DFT results

DFT-r2SCAN run on CoNi3GaGe3 (R3) finished: magnetic moment = 0.00 μ_B/atom
r2SCAN+rVV10 run on AuK3 (Cmcm), orbitals: Au K finished: Au-s character of the states at the Fermi energy in an isolated layer = 9 %, Au d contribution to the monolayer DOS at the Fermi level = 0.00 %, K-s character of the states at the Fermi energy in an isolated layer = 76 %
r2SCAN+rVV10 run on Sc15CuGe8Se32 (C2/m) finished: D_calc = 4.56 g cm⁻³, signed distance to the hull of all other phases (positive above) = 100 meV per atom, cohesion energy = 4.62 eV/atom, DOS(EF) = 0.06 per eV per atom
DFT-r2SCAN run on Ru2Sc (Fd-3m) (remark: the magnetic order is undecided) finished: maximum atomic magnetic moment μ_max = 0.20 Bohr magnetons, μ_0M_s = 0.07 T, Fermi-level spin polarization magnitude = 40 %, ferromagnetic stabilization energy relative to the lowest competing magnetic order = 3 meV per magnetic atom
DFT-r2SCAN run on iron palladium (FePd) (P-3m1) finished: V/N = 13.7 Å³/atom
DFT-r2SCAN run on Ti3ZrN4 (Cmmm) finished: magnetic moment = 0.00 μ_B/atom
the study of adsorption in HSE06+D4 (starting from r2SCAN's structures) run on Au5Cu7(001) surface (C2/m) finished: ΔE_O* (HSE06+D4) = 1.88 eV, HSE06-D4 adsorption energy of OH = 0.52 eV, oxygen adsorption energy minus OH adsorption energy from HSE06 with the D4 dispersion correction = 1.36 eV
DFT-r2SCAN run on YPd2Sb (I4/mmm) finished: V/N = 19.4 Å³/atom
r2SCAN+rVV10 run on TiGaInO5 (Pnma) (remark: no self-trapped carrier was found) finished: self-trapping energy of the electron polaron = 0.00 eV
DFT-r2SCAN run on Cr8PtPb7O32 (P1) finished: D_calc = 6.00 g cm⁻³, signed distance to the hull of all other phases (positive above) = 38 meV per atom, cohesion energy = 4.69 eV/atom
DFT-r2SCAN run on HgTi2N (Cmcm) finished: D_calc = 9.14 g cm⁻³, signed distance to the hull of all other phases (positive above) = 51 meV per atom, cohesion energy = 4.74 eV/atom, DOS(EF) = 0.78 per eV per atom
DFT-r2SCAN run on Zr4InN (P2/m) finished: magnetic moment = 0.00 μ_B/atom